Calculated properties

r2SCAN+rVV10 run on a 6-atom Ta cluster on β-Si3N4(10-10) with 4.5 NH2 and 4.5 NH per nm², unreacted with the surface (remark: this method missed its lab check; rests on an intact structure that is metastable against reacting with the surface; the flat form isn't level) finished: energy of the non-flat (heaped or upright) geometry referenced to the flat-lying geometry = -4.84 eV